First-principles data

V1 W3 in Fm-3m, #225, (221)-oriented surface by r²SCAN -> surface formation energy 3.7 J m⁻²